DFT results

monoclinic CdZn3S3Se [Cm], neutral O in an interstitial position, 32-atom simulation cell, with respect to the elemental phases | DFT-HSE06 | defect formation enthalpy ΔH_f 0.3 eV
hexagonal YCu3Al2 [P6/mmm], neutral Y self-interstitial, 54-atom simulation cell, with respect to the elemental phases | rMS-RPBEl (remark: doubtful: it includes the strain energy of another functional's geometry) | defect formation enthalpy ΔH_f 1.8 eV